VS2 (space group R-3m), sheet, 3 layers | PBE+D3(BJ) | electronic DOS in a window of about ±0.2 eV centered on the Fermi energy 0.715 states/eV per atom
(100) CoCuSi2 surface (space group Pmn2_1), 10.2 Å thick | PBE | electronic DOS in a window of about ±0.2 eV centered on the Fermi energy 0.453 states/eV per atom
Ge2NiPd (space group Pmn2_1) | r2SCAN | electronic DOS in a window of about ±0.2 eV centered on the Fermi energy 0.290 states/eV per atom
rhombohedral Sb (space group R-3m), (0001) surface, 18.4 Å film | PBEsol | electronic DOS in a window of about ±0.2 eV centered on the Fermi energy 0.120 states/eV per atom